Computed values

formula; space group; case; theory; remark; result
BaCuCoAs2; I-4m2; -3% biaxial strain in the (001) plane; GGA-PBE; -; magnetic moment 0.15 μB/atom
VHfZrNbO8; I-4; at p = 6 GPa; AM05; -; magnetic moment 0.17 μB/atom
Zr3TiO8; C222; (100) in-plane biaxial strain of -2.25%; GGA-PBE; doubtful: it includes the strain energy of another functional's geometry; energy relative to the unstrained cell 12.68 meV/atom
Ba3ZrHf2O9; P4/mmm; +1% biaxial strain parallel to (001), zero out-of-plane strain; GGA-PBEsol; -; "lowest optical phonon at the zone centre (negative if imaginary) 62.46 cm⁻¹; mean electronic relative permittivity 4.790; long-wavelength refractive index (mean over directions) 2.189; birefringence (extraordinary less ordinary index) 0.001"